{"formula": "amorphous HfO2 with no terminating surface groups", "case": "reaction Mo(CO)6 → MoC6O6* (in which its C bonds to the surface's O), supercell area 1.19 nm², p_gas = 10 Pa", "xc": "transition-state theory on rev-vdW-DF2//r²SCAN+rVV10", "remark": "this method missed its lab check on sticking probabilities; one patch of a glass that a learned potential made; the product can fall back, so it assumes a further step that takes 1 s", "base-10 logarithm of the per-site net rate in s⁻¹ at 150 °C, assuming no competing reactions": -4.4, "base-10 logarithm of the per-site net rate in s⁻¹ at 250 °C, assuming no competing reactions": -6.4, "base-10 logarithm of the per-site net rate in s⁻¹ at 350 °C, assuming no competing reactions": -7.8, "base-10 logarithm of the per-site net rate in s⁻¹ at 450 °C, assuming no competing reactions": -8.7}